Simulation summary

compound  space group  theory  ρ × λ (worst axis) [×10⁻¹⁶ Ω m²]
La4GeBi2Se  P2/m  r2SCAN+rVV10  133
W₃NiB₃  Cmcm  r2SCAN  16.1
Y4Ni3Pt  Pmm2  r2SCAN  31.0
Ba₂Ag₅Al₃  Ibam  r2SCAN  32.6